First-principles data

Al₄In₃NaSe₈ [P1], reaction: release_Se by the RPA on a reaction (on r2SCAN's orbitals, with some energies from r2SCAN+rVV10) (remark: with the correction of another form of a product) -> ΔE (RPA) for Se(s) loss 1.65 eV per Se atom
LaAsSe [C2/m], reaction: release_Se by the RPA on a reaction (on r2SCAN's orbitals) -> ΔE (RPA) for Se(s) loss 1.78 eV per Se atom
Cd₆TeSe₅ [Pmm2], reaction: release_Se by the RPA on a reaction (on r2SCAN's orbitals) -> ΔE (RPA) for Se(s) loss 1.45 eV per Se atom